Calculated properties

formula & space group & system & functional & remark & calculated band gap [eV] & measured \\
\hline
MnFe2Co & P-6m2 & (11-20) surface, 4.9 Å film & vdW-DF-C09 & - & 0.00 & - \\
InAl₂NAs₂ & Cm, no. 8 & (010) surface plane, 5.6 Å film & MS-PBEl & - & 0.80 & - \\
SeS₇ & P1, no. 1 & - & HSE03 & - & 2.36 & - \\
BaSr2Ca3 & P4/mmm & (110) surface, 9.7 Å film & r2SCAN+SOC & - & 0.00 & - \\
Y3CuAl3Si2 & P-62m & (10-10) surface, 11.9 Å film & HSE06 hybrid DFT & - & 0.00 & - \\
corundum-type vanadium(III) oxide & R3̄c, no. 167 & (112̄0) surface plane, 9.5 Å film & HSE06 hybrid DFT & doubtful & 0.70 & bulk V2O3 (phase not stated): band gap 0.66 eV (70 K) \\
caesium borohydride & F4̄3m, no. 216 & (001) surface plane, 3.6 Å film & GW (G₀W₀@r2SCAN) & doubtful & 8.98 & - \\
rutile vanadium dioxide & P4₂/mnm, no. 136 & (101) surface plane, 4.8 Å film & HSE06 hybrid DFT & doubtful & 1.46 & bulk VO2 (monoclinic M1, P21/c): band gap 0.7 eV (approximate, insulating phase below 68 C) \\
Na2PdH6 & Fm-3m & (111) surface, 8.3 Å film & HSE12s & - & 4.30 & - \\
Au₅AgZn₄ & P4/mmm, no. 123 & - & r2SCAN+SOC & - & 0.00 & - \\
CaYRhGa & Amm2, no. 38 & (010) surface plane, 8.1 Å film & GGA-PBEsol & - & 0.00 & - \\
ordered ZrPtTeS₀.₅Se₂.₅ & Pm, no. 6 & - & HSE06 hybrid DFT & doubtful & 0.22 & - \\
CaH₄O₂Cl₂ & C2/m, no. 12 & - & GGA-PBEsol & - & 5.49 & - \\
AuCuNi₃Sn₂ & Cm, no. 8 & - & HSE06 hybrid DFT & - & 0.00 & - \\
Ga5N2As2Sb & R3m & (11-20) surface, 7.4 Å film & HSE06 hybrid DFT & - & 1.74 & - \\
CsAlCl4 & Pnma & (100) surface, 17.5 Å film & PBEsol+D3 & - & 5.20 & - \\
MoReS₄ & C2/m, no. 12 & 2D form, 2 layers & HSE06+D3(BJ) & - & 0.00 & - \\
strontium metatantalate & P3̄1m, no. 162 & (112̄0) surface plane, 10.6 Å film & HSE06 hybrid DFT & - & 5.88 & bulk SrTa2O6 (orthorhombic, Pnma): band gap 4.4 eV \\
RhCoPt₂ & R3̄m, no. 166 & (112̄0) surface plane, 8.1 Å film & GGA-PBEsol & - & 0.00 & - \\
SrTiNiAs₂ & I4̄m2, no. 119 & (100) surface plane, 5.9 Å film & HSEsol & - & 0.00 & - \\
RbSc₅Te₇Se & Cm, no. 8 & - & HSE06 hybrid DFT & - & 1.18 & - \\
V₂MoSi & P4₂/mmc, no. 131 & - & HSE06 hybrid DFT & - & 0.00 & - \\
Sc₃Hf₂Ti₃N₈ & C2/m, no. 12 & - & BLYP & - & 0.00 & - \\
ordered PbSnS₁.₅Se₀.₅ & R3̄m, no. 166 & (101̄0) surface plane, 4.8 Å film & HISS & - & 0.95 & - \\